r²SCAN+rVV10 gives TiAl(101) on Pd-ended PdCoO2(0001) (delafossite structure) (remark: this method failed its lab check) an ideal work of separation of 5.68 J m⁻², a W_ad (capped at 2γ_metal) of 4.09 J m⁻² and a contact angle θ of 0 °.

r²SCAN+rVV10 gives a film of L21 Co2FeAl(111) on fluorite-type PtIn2(111) an ideal work of separation of 2.65 J m⁻², a shortest film–substrate distance of 2.49 Å and a contact potential difference of -0.32 eV.

r²SCAN+rVV10 predicts that a film of A15 Nb3Te(100) on perovskite YScO3(100) (remark: this method failed a lab check: work of separation) has an ideal work of separation of 1.70 J m⁻².

r²SCAN+rVV10 predicts that a film of tetragonal Ta4N5(001) on cubic MgAu(100) has an ideal work of separation of 1.62 J m⁻², a shortest film–substrate distance of 2.39 Å and a contact potential difference of -1.89 eV.